Task: estimate the PET-MAD-S 1.6 (machine-learned potential) result for ordered Ta0.2Nb0.8W (P4/mmm, #123).
Answer: c44 59.76 GPa, Poisson's ratio (Voigt–Reuss–Hill average) 0.344, aggregate compressional wave velocity VP 4.114 km s⁻¹, transverse acoustic velocity vT in polycrystalline form 2.007 km s⁻¹ and Debye temperature from elastic wave velocities 261.1 K

Q: What does DFT-LDA give for KLaHf2O6 (P4/mmm) (remark: doubtful: it includes the strain energy of another functional's geometry)?
A: The heat of formation is -3.60 eV atom⁻¹.

Q: What does SevenNet-0 (machine-learned potential) give for Sr4AuAg3 (Pmm2, #25) (in the Sr4AuZn3 lattice)?
A: The G_Hill is 10.23 GPa, the E_VRH is 27.50 GPa, the Poisson's ratio (Voigt–Reuss–Hill average) is 0.344, the aggregate compressional wave velocity VP is 2.740 km s⁻¹, the transverse acoustic velocity vT in polycrystalline form is 1.337 km s⁻¹ and the Debye temperature from elastic wave velocities is 141.4 K.

Task: estimate the GGA-PBEsol result for HfZrPt2AlBi (I-4, #82) (uniaxial strain ∥ [001]: +2%).
Answer: atomic volume 21.0 A^3/atom